First-principles data

tetragonal Ba2SrSnO (space group P4/mmm, No. 123) by MS0 (remark: doubtful: the cell and its end members may not have kept one structure) -> E_mix (ref. Ba3SnO and Sr3SnO, both Pm-3m) 19.75 meV/atom